First-principles data

When KUF6 in R-3 is calculated with DFT-PBEsol, the mean atomic volume is 16.4 Å3/atom.
We ran PBEsol+DMFT on V₂Sn₂S₅Se₃ in Pm, #6 and found that its maximum dynamically screened moment of a d shell in the paramagnetic state is 0.843 Bohr magnetons, its largest unscreened (instantaneous) d-shell local moment is 1.927 Bohr magnetons and its m*/m_band is 1.627.